Relaxed structures from a DFT study of atomic I adsorbed on Ir(111) precovered with 3.1 acac per nm²

They can include metastable forms and reference structures, such as a clean host or a free molecule. Learned potentials proposed many of the starting structures, and made any amorphous part.

A slab (C25H35IIr150O10), relaxed in rev-vdW-DF2 with the first 100 atoms held:
221
Lattice="13.643 0 0 -6.8215 11.8152 0 0 0 30" pbc="T T F"
Ir 1.364 0.788 6
Ir 4.093 0.788 6
Ir 6.821 0.788 6
Ir 9.55 0.788 6
Ir 12.279 0.788 6
Ir 0 3.151 6
Ir 2.729 3.151 6
Ir 5.457 3.151 6
Ir 8.186 3.151 6
Ir 10.914 3.151 6
Ir -1.364 5.514 6
Ir 1.364 5.514 6
Ir 4.093 5.514 6
Ir 6.822 5.514 6
Ir 9.55 5.514 6
Ir -2.729 7.877 6
Ir 0 7.877 6
Ir 2.729 7.877 6
Ir 5.457 7.877 6
Ir 8.186 7.877 6
Ir -4.093 10.24 6
Ir -1.364 10.24 6
Ir 1.364 10.24 6
Ir 4.093 10.24 6
Ir 6.822 10.24 6
Ir 0 0 8.228
Ir 2.729 0 8.228
Ir 5.457 0 8.228
Ir 8.186 0 8.228
Ir 10.914 0 8.228
Ir -1.364 2.363 8.228
Ir 1.364 2.363 8.228
Ir 4.093 2.363 8.228
Ir 6.822 2.363 8.228
Ir 9.55 2.363 8.228
Ir -2.729 4.726 8.228
Ir 0 4.726 8.228
Ir 2.729 4.726 8.228
Ir 5.457 4.726 8.228
Ir 8.186 4.726 8.228
Ir -4.093 7.089 8.228
Ir -1.364 7.089 8.228
Ir 1.364 7.089 8.228
Ir 4.093 7.089 8.228
Ir 6.821 7.089 8.228
Ir -5.457 9.452 8.228
Ir -2.729 9.452 8.228
Ir 0 9.452 8.228
Ir 2.729 9.452 8.228
Ir 5.457 9.452 8.228
Ir 0 1.575 10.456
Ir 2.729 1.575 10.456
Ir 5.457 1.575 10.456
Ir 8.186 1.575 10.456
Ir 10.914 1.575 10.456
Ir -1.364 3.938 10.456
Ir 1.364 3.938 10.456
Ir 4.093 3.938 10.456
Ir 6.822 3.938 10.456
Ir 9.55 3.938 10.456
Ir -2.729 6.301 10.456
Ir 0 6.301 10.456
Ir 2.729 6.301 10.456
Ir 5.457 6.301 10.456
Ir 8.186 6.301 10.456
Ir -4.093 8.665 10.456
Ir -1.364 8.665 10.456
Ir 1.364 8.665 10.456
Ir 4.093 8.665 10.456
Ir 6.821 8.665 10.456
Ir -5.457 11.027 10.456
Ir -2.729 11.027 10.456
Ir 0 11.027 10.456
Ir 2.729 11.027 10.456
Ir 5.457 11.027 10.456
Ir 1.364 0.788 12.684
Ir 4.093 0.788 12.684
Ir 6.821 0.788 12.684
Ir 9.55 0.788 12.684
Ir 12.279 0.788 12.684
Ir 0 3.151 12.684
Ir 2.729 3.151 12.684
Ir 5.457 3.151 12.684
Ir 8.186 3.151 12.684
Ir 10.914 3.151 12.684
Ir -1.364 5.514 12.684
Ir 1.364 5.514 12.684
Ir 4.093 5.514 12.684
Ir 6.822 5.514 12.684
Ir 9.55 5.514 12.684
Ir -2.729 7.877 12.684
Ir 0 7.877 12.684
Ir 2.729 7.877 12.684
Ir 5.457 7.877 12.684
Ir 8.186 7.877 12.684
Ir -4.093 10.24 12.684
Ir -1.364 10.24 12.684
Ir 1.364 10.24 12.684
Ir 4.093 10.24 12.684
Ir 6.822 10.24 12.684
Ir 5.46 0.013 14.945
Ir 13.634 0.007 14.926
Ir -1.358 2.367 14.902
Ir 1.356 2.369 14.923
Ir 4.087 2.357 14.894
Ir 6.808 2.36 14.886
Ir 9.559 2.384 14.898
Ir -2.734 4.74 14.924
Ir -0.007 4.718 14.904
Ir 2.724 4.719 14.916
Ir 5.442 4.714 14.876
Ir 8.191 4.741 14.903
Ir -4.097 7.095 14.912
Ir -1.378 7.112 14.92
Ir 1.366 7.086 14.88
Ir 4.096 7.083 14.88
Ir 6.825 7.093 14.917
Ir 5.448 9.448 14.922
Ir -2.721 9.48 14.94
Ir 0.013 9.459 14.914
Ir 2.732 9.457 14.887
Ir 8.169 9.461 14.925
Ir -4.104 11.809 14.925
Ir 1.372 11.814 14.895
Ir 4.096 11.805 14.934
Ir 8.213 1.6 17.036
Ir 6.817 3.946 17.03
Ir -0.005 6.321 17.035
Ir -0.007 1.587 17.098
Ir 2.731 1.579 17.089
Ir 5.536 1.613 17.098
Ir 10.895 1.562 17.065
Ir -1.364 3.944 17.126
Ir 9.549 3.919 17.121
Ir 1.371 3.953 17.11
Ir 2.744 6.233 17.073
Ir -2.708 6.316 17.111
Ir 5.455 6.253 17.056
Ir 6.816 8.627 17.121
Ir -4.093 8.683 17.064
Ir -1.353 8.676 17.14
Ir 1.352 8.654 17.056
Ir 4.108 8.656 17.057
Ir -5.472 11.009 17.126
Ir -2.742 11.047 17.129
Ir 0.033 11.027 17.137
Ir 2.74 11.041 17.113
Ir 4.112 3.895 17.227
Ir 8.185 6.297 17.158
Ir 5.45 11.011 17.21
C 3.093 1.807 19.131
O 5.451 2.139 19.099
C 4.249 2.85 19.147
O 6.497 8.506 19.206
C 0.085 10.951 19.239
O -2.839 11.353 19.249
O -0.29 1.744 19.253
C -1.206 3.966 19.273
O 9.245 3.963 19.271
O 1.185 4.255 19.277
C 8.355 6.2 19.325
O -2.897 6.501 19.267
I 2.688 7.773 19.327
O -1.082 8.821 19.267
C 5.659 10.767 19.323
O -5.608 11.21 19.256
O 2.494 11.169 19.373
H -0.703 11.672 19.545
H 2.204 2.21 19.643
C -1.24 2.535 19.584
C 9.597 6.965 19.566
H -2.072 4.487 19.692
C 0.048 4.603 19.699
C 3.554 0.569 19.818
C 8.455 4.809 19.774
H 7.495 6.705 19.771
C 5.8 9.362 19.819
C 1.362 11.476 19.812
C -0.39 9.673 19.862
H 4.812 11.217 19.854
C 6.951 11.297 19.883
H 4.975 4.65 20.098
H -3.293 8.883 20.197
C 4.219 3.872 20.273
H 3.232 4.35 20.32
H 8.566 8.701 20.338
H 11.107 1.014 20.421
H 8.002 1.656 20.411
H 10.448 2.675 20.446
C -4.111 8.193 20.438
H -0.694 6.443 20.454
C 11.356 2.071 20.556
H 6.934 3.582 20.615
C -0.052 5.616 20.803
C 8.108 0.678 20.914
C 7.649 4.35 20.957
H 0.939 5.992 21.083
H 4.433 3.383 21.245
H 5.138 7.891 21.236
C 5.321 8.973 21.192
C 3.653 0.566 21.322
C -0.162 9.447 21.334
C -6.592 11.704 21.334
H 0.715 0.871 21.4
H 7.096 5.17 21.433
H 9.031 0.693 21.508
H -3.998 7.862 21.491
H 4.409 9.521 21.469
H 7.227 0.543 21.556
H 4.659 0.943 21.579
H 11.75 2.219 21.581
H -0.557 8.471 21.64
H 0.913 9.501 21.57
H 8.32 3.878 21.693
H -0.553 5.17 21.68
H -3.273 11.36 21.716
H 2.921 1.238 21.786
H 6.068 11.755 21.816
H 6.1 9.213 21.937
H -0.664 10.241 21.913
H -5.962 10.98 21.877

A slab (C25H35IIr150O10), relaxed in rev-vdW-DF2 with the first 100 atoms held:
221
Lattice="13.643 0 0 -6.8215 11.8152 0 0 0 30" pbc="T T F"
Ir 1.364 0.788 6
Ir 4.093 0.788 6
Ir 6.821 0.788 6
Ir 9.55 0.788 6
Ir 12.279 0.788 6
Ir 0 3.151 6
Ir 2.729 3.151 6
Ir 5.457 3.151 6
Ir 8.186 3.151 6
Ir 10.914 3.151 6
Ir -1.364 5.514 6
Ir 1.364 5.514 6
Ir 4.093 5.514 6
Ir 6.822 5.514 6
Ir 9.55 5.514 6
Ir -2.729 7.877 6
Ir 0 7.877 6
Ir 2.729 7.877 6
Ir 5.457 7.877 6
Ir 8.186 7.877 6
Ir -4.093 10.24 6
Ir -1.364 10.24 6
Ir 1.364 10.24 6
Ir 4.093 10.24 6
Ir 6.822 10.24 6
Ir 0 0 8.228
Ir 2.729 0 8.228
Ir 5.457 0 8.228
Ir 8.186 0 8.228
Ir 10.914 0 8.228
Ir -1.364 2.363 8.228
Ir 1.364 2.363 8.228
Ir 4.093 2.363 8.228
Ir 6.822 2.363 8.228
Ir 9.55 2.363 8.228
Ir -2.729 4.726 8.228
Ir 0 4.726 8.228
Ir 2.729 4.726 8.228
Ir 5.457 4.726 8.228
Ir 8.186 4.726 8.228
Ir -4.093 7.089 8.228
Ir -1.364 7.089 8.228
Ir 1.364 7.089 8.228
Ir 4.093 7.089 8.228
Ir 6.821 7.089 8.228
Ir -5.457 9.452 8.228
Ir -2.729 9.452 8.228
Ir 0 9.452 8.228
Ir 2.729 9.452 8.228
Ir 5.457 9.452 8.228
Ir 0 1.575 10.456
Ir 2.729 1.575 10.456
Ir 5.457 1.575 10.456
Ir 8.186 1.575 10.456
Ir 10.914 1.575 10.456
Ir -1.364 3.938 10.456
Ir 1.364 3.938 10.456
Ir 4.093 3.938 10.456
Ir 6.822 3.938 10.456
Ir 9.55 3.938 10.456
Ir -2.729 6.301 10.456
Ir 0 6.301 10.456
Ir 2.729 6.301 10.456
Ir 5.457 6.301 10.456
Ir 8.186 6.301 10.456
Ir -4.093 8.665 10.456
Ir -1.364 8.665 10.456
Ir 1.364 8.665 10.456
Ir 4.093 8.665 10.456
Ir 6.821 8.665 10.456
Ir -5.457 11.027 10.456
Ir -2.729 11.027 10.456
Ir 0 11.027 10.456
Ir 2.729 11.027 10.456
Ir 5.457 11.027 10.456
Ir 1.364 0.788 12.684
Ir 4.093 0.788 12.684
Ir 6.821 0.788 12.684
Ir 9.55 0.788 12.684
Ir 12.279 0.788 12.684
Ir 0 3.151 12.684
Ir 2.729 3.151 12.684
Ir 5.457 3.151 12.684
Ir 8.186 3.151 12.684
Ir 10.914 3.151 12.684
Ir -1.364 5.514 12.684
Ir 1.364 5.514 12.684
Ir 4.093 5.514 12.684
Ir 6.822 5.514 12.684
Ir 9.55 5.514 12.684
Ir -2.729 7.877 12.684
Ir 0 7.877 12.684
Ir 2.729 7.877 12.684
Ir 5.457 7.877 12.684
Ir 8.186 7.877 12.684
Ir -4.093 10.24 12.684
Ir -1.364 10.24 12.684
Ir 1.364 10.24 12.684
Ir 4.093 10.24 12.684
Ir 6.822 10.24 12.684
Ir 10.911 0.015 14.895
Ir 1.373 2.378 14.899
Ir 4.104 2.367 14.904
Ir 6.813 2.359 14.908
Ir 9.556 2.361 14.886
Ir 12.274 2.367 14.885
Ir -2.716 4.726 14.917
Ir 0.008 4.732 14.911
Ir 2.727 4.734 14.923
Ir 5.459 4.719 14.925
Ir 8.178 4.727 14.921
Ir -4.085 7.088 14.937
Ir 1.356 7.083 14.886
Ir 4.087 7.104 14.901
Ir 6.831 7.096 14.909
Ir -2.729 9.43 14.948
Ir -0.003 9.438 14.936
Ir 5.473 9.446 14.914
Ir 8.18 9.435 14.903
Ir 2.719 9.45 14.907
Ir -4.068 11.801 14.895
Ir -1.356 11.795 14.93
Ir 1.363 11.805 14.911
Ir 6.803 11.806 14.884
Ir -1.366 7.089 14.961
Ir 0.015 1.542 17.041
Ir 2.705 1.554 17.048
Ir 8.205 1.568 17.043
Ir -5.463 11.076 17.03
Ir 5.438 1.587 17.139
Ir -1.328 3.913 17.051
Ir 1.39 3.908 17.098
Ir 6.809 3.932 17.121
Ir 9.536 3.93 17.086
Ir 4.096 3.968 17.11
Ir -2.724 6.281 17.125
Ir 0.009 6.271 17.127
Ir 5.426 6.307 17.053
Ir 8.161 6.28 17.101
Ir -4.115 8.641 17.101
Ir 4.122 8.635 17.062
Ir 1.384 8.66 17.071
Ir -2.755 11.04 17.126
Ir 0.008 11.049 17.122
Ir 2.703 11.092 17.07
Ir 5.49 11.084 17.092
Ir 10.906 1.645 17.235
Ir 2.724 6.344 17.194
Ir -1.367 8.68 17.192
Ir 6.826 8.687 17.331
O -1.376 3.466 19.033
O 1.616 8.273 19.049
C 11.087 2.751 19.143
C 9.917 3.765 19.134
C 1.924 6.917 19.119
O -4.532 8.642 19.129
O 1.246 3.888 19.182
O -2.812 6.026 19.235
O 8.003 6.104 19.214
C 0.554 6.169 19.183
O 0.239 10.77 19.233
C 5.357 1.738 19.28
O 6.896 3.59 19.299
O 3.988 3.713 19.266
C -1.363 8.964 19.321
C 7.843 9.072 19.256
I 3.954 10.289 19.298
O -2.842 10.874 19.256
C 6.734 8.097 19.392
C 4.14 2.506 19.628
H 9.045 3.353 19.648
H 5.322 0.742 19.729
H -5.255 11.129 19.683
C 6.542 2.472 19.751
C 0.705 4.848 19.785
C 10.322 5.032 19.803
H -0.133 6.769 19.794
C 7.093 6.758 19.795
C -0.174 9.744 19.835
H -1.436 8.004 19.854
H 5.862 8.492 19.921
C -2.444 9.852 19.867
C -5.955 10.36 20.044
H 6.669 10.755 19.987
H 3.803 7.253 20.104
H 12.004 1.141 20.244
C 11.144 1.819 20.341
H 3.176 5.595 20.305
C 2.895 6.656 20.26
H 10.224 1.227 20.43
H 2.178 2.304 20.467
H 3.219 0.837 20.622
H 7.726 0.915 20.579
C 3.194 1.932 20.646
H 5.574 5.565 20.661
C 7.283 1.87 20.915
C 6.446 6.148 21.005
H -5.723 10.141 21.104
C 0.356 4.625 21.229
H 2.439 6.961 21.224
C 0.389 9.52 21.215
H 1.475 9.668 21.183
H 11.276 2.405 21.272
H 8.072 2.534 21.287
C 10.184 5.123 21.298
H -3.478 8.677 21.296
C -2.914 9.622 21.277
H 0.142 3.564 21.408
H -0.505 5.241 21.518
H 7.134 5.446 21.493
H 3.521 2.269 21.649
H 9.198 4.752 21.609
H -3.318 6.157 21.641
H 0.166 8.513 21.59
H -3.564 10.438 21.612
H 6.58 1.629 21.73
H 6.097 6.91 21.715
H 10.937 4.474 21.773
H 1.211 4.931 21.857
H -0.034 10.263 21.914
H -2.067 9.517 21.969

A slab (C25H35IIr150O10), relaxed in rev-vdW-DF2 with the first 100 atoms held:
221
Lattice="13.643 0 0 -6.8215 11.8152 0 0 0 30" pbc="T T F"
Ir 1.364 0.788 6
Ir 4.093 0.788 6
Ir 6.821 0.788 6
Ir 9.55 0.788 6
Ir 12.279 0.788 6
Ir 0 3.151 6
Ir 2.729 3.151 6
Ir 5.457 3.151 6
Ir 8.186 3.151 6
Ir 10.914 3.151 6
Ir -1.364 5.514 6
Ir 1.364 5.514 6
Ir 4.093 5.514 6
Ir 6.822 5.514 6
Ir 9.55 5.514 6
Ir -2.729 7.877 6
Ir 0 7.877 6
Ir 2.729 7.877 6
Ir 5.457 7.877 6
Ir 8.186 7.877 6
Ir -4.093 10.24 6
Ir -1.364 10.24 6
Ir 1.364 10.24 6
Ir 4.093 10.24 6
Ir 6.822 10.24 6
Ir 0 0 8.228
Ir 2.729 0 8.228
Ir 5.457 0 8.228
Ir 8.186 0 8.228
Ir 10.914 0 8.228
Ir -1.364 2.363 8.228
Ir 1.364 2.363 8.228
Ir 4.093 2.363 8.228
Ir 6.822 2.363 8.228
Ir 9.55 2.363 8.228
Ir -2.729 4.726 8.228
Ir 0 4.726 8.228
Ir 2.729 4.726 8.228
Ir 5.457 4.726 8.228
Ir 8.186 4.726 8.228
Ir -4.093 7.089 8.228
Ir -1.364 7.089 8.228
Ir 1.364 7.089 8.228
Ir 4.093 7.089 8.228
Ir 6.821 7.089 8.228
Ir -5.457 9.452 8.228
Ir -2.729 9.452 8.228
Ir 0 9.452 8.228
Ir 2.729 9.452 8.228
Ir 5.457 9.452 8.228
Ir 0 1.575 10.456
Ir 2.729 1.575 10.456
Ir 5.457 1.575 10.456
Ir 8.186 1.575 10.456
Ir 10.914 1.575 10.456
Ir -1.364 3.938 10.456
Ir 1.364 3.938 10.456
Ir 4.093 3.938 10.456
Ir 6.822 3.938 10.456
Ir 9.55 3.938 10.456
Ir -2.729 6.301 10.456
Ir 0 6.301 10.456
Ir 2.729 6.301 10.456
Ir 5.457 6.301 10.456
Ir 8.186 6.301 10.456
Ir -4.093 8.665 10.456
Ir -1.364 8.665 10.456
Ir 1.364 8.665 10.456
Ir 4.093 8.665 10.456
Ir 6.821 8.665 10.456
Ir -5.457 11.027 10.456
Ir -2.729 11.027 10.456
Ir 0 11.027 10.456
Ir 2.729 11.027 10.456
Ir 5.457 11.027 10.456
Ir 1.364 0.788 12.684
Ir 4.093 0.788 12.684
Ir 6.821 0.788 12.684
Ir 9.55 0.788 12.684
Ir 12.279 0.788 12.684
Ir 0 3.151 12.684
Ir 2.729 3.151 12.684
Ir 5.457 3.151 12.684
Ir 8.186 3.151 12.684
Ir 10.914 3.151 12.684
Ir -1.364 5.514 12.684
Ir 1.364 5.514 12.684
Ir 4.093 5.514 12.684
Ir 6.822 5.514 12.684
Ir 9.55 5.514 12.684
Ir -2.729 7.877 12.684
Ir 0 7.877 12.684
Ir 2.729 7.877 12.684
Ir 5.457 7.877 12.684
Ir 8.186 7.877 12.684
Ir -4.093 10.24 12.684
Ir -1.364 10.24 12.684
Ir 1.364 10.24 12.684
Ir 4.093 10.24 12.684
Ir 6.822 10.24 12.684
Ir 10.914 0.018 14.896
Ir -1.367 2.366 14.888
Ir 1.375 2.37 14.904
Ir 4.103 2.364 14.907
Ir 6.814 2.366 14.914
Ir 9.556 2.364 14.891
Ir -2.716 4.721 14.919
Ir 0.009 4.728 14.911
Ir 2.725 4.731 14.922
Ir 5.458 4.716 14.923
Ir 8.175 4.738 14.941
Ir -4.078 7.074 14.905
Ir 1.358 7.082 14.887
Ir 4.085 7.102 14.903
Ir 6.825 7.09 14.903
Ir -2.714 9.443 14.904
Ir 0.003 9.439 14.936
Ir 8.187 9.443 14.907
Ir 2.721 9.45 14.905
Ir 5.463 9.453 14.899
Ir -4.088 11.793 14.924
Ir -1.356 11.801 14.93
Ir 1.364 11.808 14.911
Ir 6.818 11.801 14.906
Ir -1.362 7.081 14.952
Ir 0.016 1.54 17.041
Ir 8.203 1.572 17.049
Ir -4.079 8.646 17.037
Ir 2.711 1.556 17.051
Ir 5.449 1.592 17.141
Ir -1.33 3.913 17.052
Ir 1.389 3.904 17.098
Ir 9.532 3.937 17.097
Ir 4.096 3.966 17.114
Ir 6.814 3.953 17.135
Ir -2.734 6.29 17.132
Ir 0.012 6.269 17.132
Ir 5.428 6.307 17.051
Ir 8.162 6.328 17.124
Ir 4.122 8.633 17.058
Ir 1.39 8.66 17.077
Ir -5.463 11.005 17.145
Ir -2.742 11.033 17.118
Ir 0.008 11.047 17.122
Ir 2.702 11.09 17.07
Ir 5.471 11.081 17.075
Ir 10.901 1.649 17.237
Ir 2.729 6.344 17.193
Ir -1.369 8.671 17.159
Ir 6.836 8.667 17.166
O -1.379 3.472 19.031
C 11.092 2.746 19.143
C 9.908 3.752 19.144
C 1.949 6.914 19.122
O 1.634 8.271 19.06
O 1.245 3.873 19.178
C 0.582 6.162 19.186
O 7.99 6.461 19.249
O 0.198 10.779 19.247
C 5.385 1.743 19.282
O 3.961 3.676 19.262
O 6.862 3.652 19.338
O -2.838 6.017 19.266
C 6.898 8.63 19.261
C -1.321 8.901 19.277
I 3.95 10.312 19.315
O -5.67 10.818 19.279
O -2.861 10.764 19.257
C 4.125 2.461 19.59
H 5.831 8.649 19.597
H 5.374 0.741 19.723
H 9.049 3.316 19.663
C -2.518 9.648 19.738
C 6.531 2.522 19.779
C 0.719 4.838 19.784
C 10.296 5.015 19.823
H -0.097 6.759 19.81
H -1.339 7.926 19.778
C -0.205 9.739 19.826
C 7.353 7.333 19.879
C 7.426 9.893 19.912
H 3.848 7.229 20.085
H 12.017 1.131 20.225
C 11.167 1.818 20.344
H 3.206 5.581 20.299
C 2.932 6.645 20.253
H 3.12 0.731 20.38
H 2.162 2.258 20.43
H 10.242 1.237 20.459
C 3.157 1.816 20.545
H 7.741 1 20.637
H -3.89 8.286 20.622
C -3.253 9.13 20.942
C 7.262 1.941 20.962
C 0.346 4.619 21.222
H 6.625 5.87 21.241
H 2.491 6.96 21.221
C 0.258 9.53 21.243
H 11.332 2.405 21.268
C 10.1 5.096 21.312
C 6.909 6.932 21.267
H 1.291 9.884 21.349
H 8.02 2.629 21.353
H 0.252 3.547 21.434
H -0.599 5.132 21.447
H -3.872 9.918 21.383
C 7.172 10.159 21.376
H 9.044 4.895 21.545
H 0.198 8.473 21.533
H 3.52 1.998 21.576
H 6.06 7.533 21.618
H 6.085 10.142 21.562
H -6.076 11.146 21.646
H -3.254 6.083 21.698
H -2.553 8.733 21.693
H 6.547 1.676 21.758
H 10.694 4.315 21.813
H 1.125 5.056 21.871
H -0.385 10.117 21.926
H 7.735 7.042 21.989
H 7.621 9.39 22.019

A slab (C25H35IIr150O10), relaxed in rev-vdW-DF2 with the first 100 atoms held:
221
Lattice="13.643 0 0 -6.8215 11.8152 0 0 0 30" pbc="T T F"
Ir 1.364 0.788 6
Ir 4.093 0.788 6
Ir 6.821 0.788 6
Ir 9.55 0.788 6
Ir 12.279 0.788 6
Ir 0 3.151 6
Ir 2.729 3.151 6
Ir 5.457 3.151 6
Ir 8.186 3.151 6
Ir 10.914 3.151 6
Ir -1.364 5.514 6
Ir 1.364 5.514 6
Ir 4.093 5.514 6
Ir 6.822 5.514 6
Ir 9.55 5.514 6
Ir -2.729 7.877 6
Ir 0 7.877 6
Ir 2.729 7.877 6
Ir 5.457 7.877 6
Ir 8.186 7.877 6
Ir -4.093 10.24 6
Ir -1.364 10.24 6
Ir 1.364 10.24 6
Ir 4.093 10.24 6
Ir 6.822 10.24 6
Ir 0 0 8.228
Ir 2.729 0 8.228
Ir 5.457 0 8.228
Ir 8.186 0 8.228
Ir 10.914 0 8.228
Ir -1.364 2.363 8.228
Ir 1.364 2.363 8.228
Ir 4.093 2.363 8.228
Ir 6.822 2.363 8.228
Ir 9.55 2.363 8.228
Ir -2.729 4.726 8.228
Ir 0 4.726 8.228
Ir 2.729 4.726 8.228
Ir 5.457 4.726 8.228
Ir 8.186 4.726 8.228
Ir -4.093 7.089 8.228
Ir -1.364 7.089 8.228
Ir 1.364 7.089 8.228
Ir 4.093 7.089 8.228
Ir 6.821 7.089 8.228
Ir -5.457 9.452 8.228
Ir -2.729 9.452 8.228
Ir 0 9.452 8.228
Ir 2.729 9.452 8.228
Ir 5.457 9.452 8.228
Ir 0 1.575 10.456
Ir 2.729 1.575 10.456
Ir 5.457 1.575 10.456
Ir 8.186 1.575 10.456
Ir 10.914 1.575 10.456
Ir -1.364 3.938 10.456
Ir 1.364 3.938 10.456
Ir 4.093 3.938 10.456
Ir 6.822 3.938 10.456
Ir 9.55 3.938 10.456
Ir -2.729 6.301 10.456
Ir 0 6.301 10.456
Ir 2.729 6.301 10.456
Ir 5.457 6.301 10.456
Ir 8.186 6.301 10.456
Ir -4.093 8.665 10.456
Ir -1.364 8.665 10.456
Ir 1.364 8.665 10.456
Ir 4.093 8.665 10.456
Ir 6.821 8.665 10.456
Ir -5.457 11.027 10.456
Ir -2.729 11.027 10.456
Ir 0 11.027 10.456
Ir 2.729 11.027 10.456
Ir 5.457 11.027 10.456
Ir 1.364 0.788 12.684
Ir 4.093 0.788 12.684
Ir 6.821 0.788 12.684
Ir 9.55 0.788 12.684
Ir 12.279 0.788 12.684
Ir 0 3.151 12.684
Ir 2.729 3.151 12.684
Ir 5.457 3.151 12.684
Ir 8.186 3.151 12.684
Ir 10.914 3.151 12.684
Ir -1.364 5.514 12.684
Ir 1.364 5.514 12.684
Ir 4.093 5.514 12.684
Ir 6.822 5.514 12.684
Ir 9.55 5.514 12.684
Ir -2.729 7.877 12.684
Ir 0 7.877 12.684
Ir 2.729 7.877 12.684
Ir 5.457 7.877 12.684
Ir 8.186 7.877 12.684
Ir -4.093 10.24 12.684
Ir -1.364 10.24 12.684
Ir 1.364 10.24 12.684
Ir 4.093 10.24 12.684
Ir 6.822 10.24 12.684
Ir 0.008 0.007 14.872
Ir 5.457 0.007 14.937
Ir 10.905 0 14.877
Ir 6.827 2.349 14.947
Ir 1.369 2.386 14.924
Ir 4.092 2.362 14.925
Ir 9.542 2.362 14.895
Ir 12.274 2.366 14.914
Ir -0.009 4.718 14.912
Ir 2.74 4.745 14.941
Ir 5.475 4.727 14.939
Ir 10.91 4.718 14.892
Ir -1.373 7.101 14.886
Ir 1.366 7.084 14.893
Ir 4.102 7.094 14.924
Ir 6.825 7.099 14.903
Ir 9.528 7.099 14.928
Ir -0.01 9.437 14.94
Ir 2.718 9.433 14.915
Ir 5.457 9.449 14.895
Ir -5.452 9.461 14.923
Ir -2.735 9.458 14.902
Ir -4.092 11.813 14.889
Ir 1.334 11.802 14.922
Ir 8.179 4.74 14.955
Ir -2.727 6.288 17.025
Ir 2.723 10.992 17.045
Ir 5.439 11.053 17.026
Ir 8.195 1.506 17.086
Ir -0.052 1.579 17.073
Ir 2.737 1.573 17.064
Ir -1.369 3.911 17.104
Ir 1.36 3.948 17.112
Ir 6.83 3.924 17.125
Ir 9.575 3.941 17.125
Ir 4.095 3.953 17.1
Ir -0.015 6.279 17.07
Ir 2.807 6.323 17.098
Ir -1.361 8.587 17.077
Ir 4.104 8.687 17.101
Ir 6.825 8.708 17.121
Ir -5.467 11.005 17.075
Ir -2.732 11.036 17.116
Ir 0.001 10.985 17.136
Ir 10.891 1.532 17.162
Ir 5.427 1.589 17.198
Ir 5.526 6.337 17.185
Ir 8.215 6.301 17.156
Ir 1.368 8.596 17.218
Ir -4.053 8.699 17.221
O 8.774 1.286 19.027
C 10.041 1.859 19.101
O 7.689 6.268 19.112
C 0.315 6.439 19.116
O 2.656 6.735 19.066
O -1.882 8.342 19.051
C -2.68 10.56 19.147
C 9.843 3.38 19.185
O 6.934 3.621 19.227
O 3.887 3.856 19.178
O -1.526 4.107 19.235
O 1.213 4.178 19.214
C 6.396 6.759 19.156
C 1.48 7.453 19.161
C 6.514 8.317 19.171
O 4.227 9.005 19.191
C -3.073 9.061 19.151
O -0.258 10.864 19.245
C 5.274 1.891 19.311
I 1.091 0.726 19.402
H -0.574 6.859 19.605
H 8.906 3.631 19.689
C 10.917 4.208 19.66
H 7.409 8.572 19.745
H -3.43 11.143 19.71
C 6.47 2.624 19.827
C 4.2 2.812 19.798
C 0.721 5.176 19.788
C 5.351 8.967 19.756
C -1.356 10.701 19.826
H 5.177 0.962 19.882
H 10.9 0.143 20.073
H -4.392 7.644 20.14
C 10.835 1.229 20.232
H 2.134 9.26 20.183
H 11.851 1.645 20.284
H 5.638 5.111 20.328
C 5.621 6.202 20.34
H 4.574 6.538 20.316
C 1.462 8.409 20.341
C -3.896 8.604 20.34
H 0.442 8.773 20.496
H -4.658 9.36 20.585
H 9.592 5.517 20.713
H -2.34 6.072 20.669
C -3 5.199 20.752
H 6.083 10.499 21.03
H 7.526 1.27 21.053
C 5.455 9.594 21.115
H 10.319 1.415 21.195
C 7.034 2.25 21.165
C 3.616 2.653 21.174
H 2.563 2.957 21.156
H 1.792 7.866 21.248
H -3.244 8.48 21.225
C 0.657 5.106 21.289
H 6.105 6.543 21.277
C -1.306 10.605 21.33
H 3.706 1.625 21.548
H 7.778 2.987 21.494
H 4.466 9.878 21.495
H 0.453 4.077 21.616
H -1.406 9.545 21.613
H 10.819 4.708 21.727
H 1.644 5.412 21.68
H -0.097 5.79 21.695
H -0.349 10.979 21.714
H 5.961 8.915 21.818
H -2.149 11.142 21.792
H 6.239 2.154 21.921
H 4.149 3.328 21.868
